1. ML SnTe (structure type: SnS), under +1% biaxial strain, relaxed from a polar initial structure: LDA (remark: not checked against measurements) 2D stress σ along the armchair direction (σ > 0 for tension) 0.71 N/m, stress along the zig-zag direction (2D, positive for tension) 0.74 N/m
2. ML GeS (structure type: SnS), strained by -2% along armchair and clamped along zigzag, atoms relaxed from a polar structure: PBEsol (remark: not checked against measurements) 2D stress σ along the armchair direction (σ > 0 for tension) -0.58 N/m, stress along the zig-zag direction (2D, positive for tension) -0.60 N/m
3. ML SnSe (structure type: SnS), strained by +2% along armchair and clamped along zigzag, atoms relaxed from a polar structure: PBEsol (remark: not checked against measurements) 2D stress σ along the armchair direction (σ > 0 for tension) 0.63 N/m, stress along the zig-zag direction (2D, positive for tension) 0.46 N/m
4. ML GeSe (structure type: SnS), under +2% biaxial strain, relaxed from a polar initial structure: LDA (remark: not checked against measurements) 2D stress σ along the armchair direction (σ > 0 for tension) 1.06 N/m, stress along the zig-zag direction (2D, positive for tension) 1.56 N/m